{"compound": "trigonal Al1 As2 Ga2 P1", "space_group": "P3m1", "method": "Hartree-Fock", "computed Eg [eV]": 7.16}
{"compound": "trigonal Pt3 S3 Se2 Te1", "space_group": "P3m1", "method": "rev-vdW-DF2", "E_f [eV/atom]": 0.01}
{"compound": "Cs3RbSn4Bi4", "space_group": "Cm", "system": "-4.5% uniaxial strain along [001], other dimensions held", "method": "DFT (PBEsol)", "elastic strain energy [meV per atom]": 9.946, "uniaxial stress (+ tensile, − compressive) [GPa]": -1.711}
{"compound": "cubic Co1 Ni1 Sn1", "space_group": "F4̄3m", "method": "MS-PBEl", "remark": "not the ground state", "DOS near EF (about ±0.2 eV) [states/eV per atom]": 2.105, "average band velocity magnitude at EF [10⁵ m/s]": 1.568, "spin polarization near EF [%]": -79.40, "maximum atom-resolved spin moment [μB]": 1.821}